Computed values

## Nb (Im3̄m), Irᵢ migration
RPBE on r²SCAN geometries results
remark: the same calculation in r2SCAN missed its lab check
energy of the highest transition state relative to the substitutional impurity: 3.70 eV

## Ti (P6₃/mmc), Beᵢ migration
r2SCAN results
remark: this method missed its lab check
energy of the highest transition state relative to the substitutional impurity: 1.88 eV

## W (Pm3̄n), Irᵢ migration
r2SCAN results
remark: this method missed its lab check
energy of the highest transition state relative to the substitutional impurity: 8.05 eV

## Hf (P6₃/mmc), Beᵢ migration
RPBE on r²SCAN geometries results
remark: the same calculation in r2SCAN missed its lab check
energy of the highest transition state relative to the substitutional impurity: 1.68 eV